First-principles data

Task: estimate the ωB97M-V//ωB97X-D3(BJ) result for the gas-phase dissociation GaH2(NHMe)⁻ → GaH2 + NHMe⁻ (remark: not checked against measurements; the ion is at best metastable).
Answer: ΔE of dissociation at 0 K 3.11 eV

Q: What does r2SCAN meta-GGA give for an In atom (bonded to 6 O; to 5 O without the defect; 3.45 Å from the defect) at an O vacancy (charge +2; the missing O was bonded to 3 In; nearest metals In at 2.1 Å, In at 2.3 Å, In at 2.5 Å, In at 2.9 Å and In at 3.4 Å) in In-Ga-Zn oxide (amorphous, 10:1:1 metal atomic ratio) (remark: not checked against measurements; a learned potential made the glass; without the cell's charged background, about 0.2 eV higher per unit of positive charge; with the core hole its sign may differ)?
A: The initial-state In 1s core-level binding energy shift relative to the In average in the defect-free film is -0.16 eV and the initial-state In 1s core-level binding energy shift relative to the same atom in the defect-free structure is 0.40 eV.

Q: What does LC-ωPBE-D3(BJ)/SMD//B3LYP-D4 give for HF-induced splitting of SiH3-GeH3 (SiGe model cluster) at its Si–Ge bond under aqueous conditions (3 further explicit waters, etchant at 1 mol/L, an alternative to the lowest path found, associative path) (remark: this method missed its lab check; rough, as a constrained structure stands in for a saddle; ωB97M-V's barriers for Ge and SiGe are far above those from measured etch rates)?
A: The Gibbs energy of activation at 25 °C taken as the largest increase from the reactants or any preceding minimum is 107.8 kJ/mol.

Q: What does HSE06 hybrid DFT give for a substitutional Al impurity complexed with a substitutional N impurity in c-Si (charge -1, spin 1/2, about Cs symmetry, nucleus: Si with 4 Si at 2.35 to 2.36 Å, 3.77 Å from the atom with the most spin)?
A: The N↑ − N↓ in the atom's Voronoi cell is 0.031 electrons, the s-orbital spin population in the atom's PAW sphere is 0.004 electrons, the integrated p spin density inside the atomic PAW sphere is 0.009 electrons and the atomic d spin population ρd (PAW sphere) is 0.002 electrons.